DFT results

A neutral S-on-Se antisite in Pb7S5Se2 (space group I4/mmm) (28-atom cell) was studied in r2SCAN, where its average outward displacement of the defect's nearest neighbors equals -0.030 Å and its largest displacement of a host atom equals 0.109 Å.